First-principles data

MnNi₂In₂ (space group P3̄m1, #164), (011̄2) face
functional: r²SCAN
surface energy σ: 1.32 J m-2

HfGeO3 (space group R-3)
functional: r²SCAN
magnetization M: 0.00 μB/atom

Hf₃TaSi₄As₄ (space group P4mm, #99)
functional: r²SCAN
magnetization M: 0.00 μB/atom

tetragonal WSi2 (space group I4/mmm)
functional: r²SCAN
crystal density: 9.90 g/cm3
energy above the lowest-energy combination of other phases: -101 meV/atom
cohesion energy: 6.08 eV atom⁻¹
total density of states (TDOS) at EF: 0.06 per eV per atom
measured: density 9870 kg/m³ (C11b)

Nb8O9N7 (space group P1)
functional: r²SCAN
rigidity modulus: 116 GPa
Young's modulus E: 302 GPa

CdZnTe₂ (space group I4̄2d, #122)
functional: r2SCAN+rVV10
bulk elastic modulus: 47 GPa

Pb₂Zr₄N₃ (space group P3̄m1, #164)
functional: r²SCAN
average volume per atom: 17.6 Å^3/atom

TiW₇As₂ (space group Pmma, #51)
functional: r²SCAN
bulk elastic modulus: 148 GPa

B11 TiAu (space group P4/nmm)
functional: r²SCAN
crystal density: 12.08 g/cm3
energy above the lowest-energy combination of other phases: 6 meV/atom
cohesion energy: 4.52 eV atom⁻¹
total density of states (TDOS) at EF: 0.51 per eV per atom

K₃Rh₉In₃Sn₈ (space group P6̄m2, #187)
functional: r2SCAN+rVV10
bulk elastic modulus: 40 GPa

Zn3N2 (space group C2/m)
functional: r²SCAN
crystal density: 6.01 g/cm3
energy above the lowest-energy combination of other phases: 37 meV/atom
cohesion energy: 2.79 eV atom⁻¹
measured: Zn3N2 (cubic, Ia-3): density 6.22 g/cm³ (298 K)

YSc₃C₃ (space group P2₁3, #198)
functional: r2SCAN+rVV10
average volume per atom: 14.3 Å^3/atom

Ca2BeP2 (space group Ibam)
functional: the study of doping limits (r2SCAN+rVV10, against HSE06's band edges)
p-type pinning level E_pin − E_VBM: -0.19 eV
E_CBM − E_pin for n-type doping: 0.24 eV

Nd2O3 (space group P-3m1), (01-11) surface
functional: the study of adsorption in HSE06+D4 (starting from r2SCAN's structures)
C adsorption energy (HSE06+D4): 4.89 eV

GeTa₂O₆ (space group C2/c, #15)
functional: PBEsol
bulk elastic modulus: 127 GPa

Ca₂WTeO₈ (space group P2/c, #13)
functional: r²SCAN
ion-clamped dielectric constant (r²SCAN): 3.46